Computed values

With DFT-r2SCAN, we obtain for glassy WSi2 (non-spin-polarized, neighbour cutoff = sum of covalent radii + 0.45 Å) (remark: a learned potential made the glass) a mean Si-Si bond length of 2.51 Å, an average Si-W interatomic distance between neighbors of 2.62 Å and a mean W-W bond length of 3.16 Å. Calculations on an O atom (neighbours Ga at 1.93 Å (which has 4 O), Zn at 1.97 Å (4 O), In at 2.24 Å (5 O), In at 2.25 Å (4 O); 2.79 Å from the defect) at an O vacancy (charge 0; the missing O was bonded to 1 In and 2 Ga; nearest metals In at 1.1 Å, Ga at 1.5 Å, Ga at 3.2 Å, Ga at 3.3 Å and Ga at 3.4 Å) in amorphous 1:4:1 indium-gallium-zinc oxide with r2SCAN ΔSCF (remark: not checked against measurements; a learned potential made the glass; includes a lasting rearrangement of the glass) yield a ΔEB(O 1s) with respect to the pristine-film O average of 0.19 eV. With HSE06 on r2SCAN geometries, we obtain for an O atom (bonded to 4 Zn; 3.50 Å from the defect) at an O vacancy (charge 0; the missing O was bonded to 1 In and 3 Zn; nearest metals Zn at 1.6 Å, Zn at 1.7 Å, In at 2.2 Å, Zn at 2.6 Å and Zn at 3.1 Å) in amorphous indium-zinc oxide (1:5 In:Zn) (remark: such values missed their lab check; a learned potential made the glass) a C_Q(¹⁷O) of -2.70 MHz. With LAK, we obtain for the palladium zinc phosphide Pd5ZnP (P4/mmm, no. 123) (remark: not checked against measurements) a specific Sharvin conductance, (001) plane of 0.539 ×10¹⁵ S/m², a specific Sharvin conductance, (100) plane of 0.420 ×10¹⁵ S/m², a specific Sharvin conductance, (110) plane of 0.462 ×10¹⁵ S/m², a specific Sharvin conductance, (101) plane of 0.484 ×10¹⁵ S/m², a specific Sharvin conductance, (111) plane of 0.487 ×10¹⁵ S/m² and a direction-averaged specific Sharvin conductance of 0.491 ×10¹⁵ S/m². With rev-vdW-DF2, we obtain for an otherwise bare RuAl(110) slab with adsorbed InMe3 (adsorbed as the whole molecule, 1.00 per square nanometre) (remark: the same calculation in r2SCAN+rVV10 missed its lab check; at best metastable, as a reacted form is lower in r2SCAN+rVV10) an energy of adsorption, negative when adsorption is favorable of -1.22 eV. With RPBE on r2SCAN geometries, we obtain for a single interstitial Mo atom in a-TaC (seeded in the largest open-volume sites and relaxed, site-averaged) (remark: not checked against measurements; a learned potential made the glass; the glass settled further at some sites) an E_sol vs. bulk Mo of -0.44 eV. With ωB97M-V//ωB97X-D3(BJ), we obtain for the InF2⁻ + I dissociation channel of electron attachment to an isolated InF2I molecule (remark: not checked against measurements) a thermochemical onset at 0 K of -0.64 eV. Calculations on the reaction TiBr4* → TiBr3* + Br* on Si-terminated C54-TiSi2(111) precovered with 8.8 Br per nm² (slab area 1.36 × 10⁻¹⁴ cm² per cell) with RPBE//rev-vdW-DF2 (remark: the surface itself rearranges; it may split as it lands; the layer has a lower arrangement that the search missed; the barrier may be too high, as the path starts above the reactants' lowest state; the layer rearranges into a higher form than its reference, and a lower one may exist; the search may have missed a lower arrangement of the layer; may include a further rebuilding of the surface; the layer is metastable; DFT didn't follow the whole path; the reactant is unbound in this method, so this means little) yield a forward barrier Ea,fwd, referenced to the adsorbed reactant of 3.85 eV. Calculations on the elementary step *MoI → *Mo + *I on Mo(110) with harmonic transition-state theory on RPBE//rev-vdW-DF2 yield a log10 of the rate constant of the forward reaction in s⁻¹ at 200 °C of 11.0, a log10 of the rate constant of the forward reaction in s⁻¹ at 300 °C of 11.2, a log10 of the rate constant of the forward reaction in s⁻¹ at 400 °C of 11.3 and a 300 °C reverse rate constant per site at unit coverages, log10(k/s⁻¹) of 10.0. With HSE06 at r2SCAN's lattice, we obtain for the complex formed by boron replacing silicon and hafnium replacing silicon (B_Si–Hf_Si) in beta-silicon nitride (charge 0, C1 but nearly Cs symmetry, local vibrational mode: the 2nd highest of 3, in a phonon gap) (remark: its lab check passed, but had no case like this; may lie within the host's longitudinal optical band) a harm. freq. of 779 cm⁻¹. Calculations on gaseous Mg(tBu)Cl (name: (tert-butyl)chloromagnesium) with B2GP-PLYP-D3(BJ)//ωB97X-D3(BJ) (remark: not checked against measurements) yield a vertical ionization energy of 8.39 eV, an ionization energy (adiabatic) of 7.65 eV, a vertical EA of 0.06 eV, an adiabatic electron affinity (EA_a) of 0.67 eV and a first VDE of the corresponding monoanion of 1.22 eV. Calculations on the P-S complex formed by replacing two Cu atoms with one P and one S in copper (Fm-3m, no. 225) (108-atom host supercell) with DFT-r2SCAN (remark: not checked against measurements; the two sharing one site, which wasn't tried, may be lower; only an order of magnitude, with no vibrational entropy) yield a log₁₀ K_pair at 100 °C (dilute-limit equilibrium ratio of pair concentration to the product of isolated-solute concentrations, all per host atom) of 3.0 and a log₁₀ K_pair at 400 °C (dilute-limit equilibrium ratio of pair concentration to the product of isolated-solute concentrations, all per host atom) of 2.2.